amorphous ZrO2 with one added Co atom, charge state +1, averaged over the lowest-energy site in each cell by r2SCAN (remark: this method missed its lab check; a learned potential made the glass) => NN distance around Co 1.97 Å